Calculated properties

We ran PBEsol on HSE06 geometries on an Al–Zr defect pair (Al_Y–Zr_Y) in cubic yttria in Ia-3, No. 206 (charge 0, spin 1/2, on the Y site with 6 O at a mean 2.28 Å and the Y site with 6 O at a mean 2.28 Å, about C1 symmetry, nucleus: Y with 6 O at 2.24 to 2.42 Å, with the most spin) (remark: hardly checked against measurements for such a metal; the orbital term is left out, and may be large; the isotropic part lacks core polarization) and found that its A_iso(⁸⁹Y) is -49.0 MHz and its anisotropic ⁸⁹Y hyperfine parameter b (A∥ = a + 2b) is -3.79 MHz.